Th3YAs4 in Pm-3m, no. 221 by r²SCAN -> density 8.44 g/cm³, energy above competing phases 7 meV/atom, cohesive energy 5.83 eV/atom, states at Fermi level 0.49 per eV per atom
GaBaF5 in P212121, no. 19 by r²SCAN -> density 5.14 g/cm³, energy above competing phases -77 meV/atom, cohesive energy 4.85 eV/atom
Co3Y in Cmcm, no. 63 by r²SCAN -> density 7.51 g/cm³, energy above competing phases 39 meV/atom, cohesive energy 4.67 eV/atom, states at Fermi level 0.65 per eV per atom
MgPbO3 in R3c, no. 161 by r²SCAN -> density 7.70 g/cm³, energy above competing phases -11 meV/atom, cohesive energy 4.40 eV/atom
Mn3Ga2Al2 in I4/mmm by r²SCAN -> density 5.95 g/cm³, energy above competing phases 65 meV/atom, cohesive energy 3.42 eV/atom, states at Fermi level 0.34 per eV per atom
Li2Cd3O4 in R-3m by r²SCAN -> density 6.70 g/cm³, energy above competing phases -1 meV/atom, cohesive energy 3.45 eV/atom
InBiO4 in P2/c, no. 13 by r2SCAN+rVV10 -> density 8.28 g/cm³, energy above competing phases 21 meV/atom, cohesive energy 4.10 eV/atom
SrBaNI in R-3m, no. 166 by r2SCAN+rVV10 -> density 5.27 g/cm³, energy above competing phases 7 meV/atom, cohesive energy 3.93 eV/atom
Ni3InN in Pm-3m by r²SCAN -> density 8.96 g/cm³, energy above competing phases -37 meV/atom, cohesive energy 4.37 eV/atom, states at Fermi level 0.30 per eV per atom
Ti5VC6 in C2/m by r²SCAN -> density 5.07 g/cm³, energy above competing phases 6 meV/atom, cohesive energy 7.06 eV/atom, states at Fermi level 0.22 per eV per atom
Nb2TaC2 in R-3m, no. 166 by r²SCAN -> density 10.07 g/cm³, energy above competing phases 31 meV/atom, cohesive energy 7.86 eV/atom, states at Fermi level 0.32 per eV per atom
SnTi4 in Imma, no. 74 by r²SCAN -> density 5.76 g/cm³, energy above competing phases 40 meV/atom, cohesive energy 4.63 eV/atom, states at Fermi level 0.72 per eV per atom
NaC2H3N4·2H2O in Pnma, no. 62 by r2SCAN+rVV10 -> density 1.70 g/cm³, energy above competing phases 155 meV/atom, cohesive energy 4.12 eV/atom
Li2Ni3F8 in C2/m by r2SCAN+U -> density 3.92 g/cm³, energy above competing phases 41 meV/atom
MnNaSi2O6 in C2/c, no. 15 by r2SCAN+U -> density 3.59 g/cm³, energy above competing phases -15 meV/atom [expt.: density 3.61 g/cm³ (namansilite (pyroxene))]
Hg4Pd in Im-3m, no. 229 by r²SCAN -> density 12.17 g/cm³, energy above competing phases -25 meV/atom, cohesive energy 1.32 eV/atom, states at Fermi level 0.23 per eV per atom
Ca3Pd4Si4 in Immm by r²SCAN -> density 5.15 g/cm³, energy above competing phases 18 meV/atom, cohesive energy 4.57 eV/atom, states at Fermi level 0.40 per eV per atom
ZrW3N4 in Pm-3m by r²SCAN -> density 13.73 g/cm³, cohesive energy 6.37 eV/atom, states at Fermi level 0.57 per eV per atom
CoFe2B2 in P4/mbm, no. 127 by r²SCAN -> density 7.38 g/cm³, energy above competing phases 25 meV/atom, cohesive energy 5.51 eV/atom, states at Fermi level 0.51 per eV per atom
Fe2Gd2CP2 in C2/m, no. 12 by r²SCAN -> density 7.55 g/cm³, energy above competing phases 160 meV/atom, cohesive energy 5.40 eV/atom, states at Fermi level 0.46 per eV per atom
RuP3 in P-1, no. 2 by r²SCAN -> density 5.26 g/cm³, energy above competing phases -16 meV/atom, cohesive energy 4.72 eV/atom
Pt7MnGe2 in I4/mmm, no. 139 by r²SCAN -> density 16.29 g/cm³, energy above competing phases 3 meV/atom, cohesive energy 5.53 eV/atom, states at Fermi level 0.41 per eV per atom
NiLaSi in I41md, no. 109 by r²SCAN -> density 6.11 g/cm³, energy above competing phases 26 meV/atom, cohesive energy 5.15 eV/atom, states at Fermi level 0.81 per eV per atom
Mo3CoB3 in Cmcm by r²SCAN -> density 8.84 g/cm³, energy above competing phases -5 meV/atom, cohesive energy 6.23 eV/atom, states at Fermi level 0.46 per eV per atom